{"compound": "gaseous OsOF", "system": "name: fluorooxoosmium", "method": "G0W0@ωB97X-D3(BJ)//ωB97X-D3(BJ)", "remark": "not checked against measurements", "IE of occupied level 1, numbered from the top with degenerate levels merged [eV]": 9.3, "IE of occupied level 2, numbered from the top with degenerate levels merged [eV]": 9.7, "IE of occupied level 3, numbered from the top with degenerate levels merged [eV]": 10.0, "IE of occupied level 4, numbered from the top with degenerate levels merged [eV]": 14.3, "IE of occupied level 5, numbered from the top with degenerate levels merged [eV]": 14.4, "IE of occupied level 6, numbered from the top with degenerate levels merged [eV]": 16.1}
{"compound": "gaseous SiH3(nBu)", "system": "name: butylsilane", "method": "G0W0@ωB97X-D3(BJ)//ωB97X-D3(BJ)", "IE of occupied level 1, numbered from the top with degenerate levels merged [eV]": 10.8, "IE of occupied level 2, numbered from the top with degenerate levels merged [eV]": 12.0, "IE of occupied level 3, numbered from the top with degenerate levels merged [eV]": 12.1, "IE of occupied level 4, numbered from the top with degenerate levels merged [eV]": 12.2, "IE of occupied level 5, numbered from the top with degenerate levels merged [eV]": 12.4, "IE of occupied level 6, numbered from the top with degenerate levels merged [eV]": 13.1}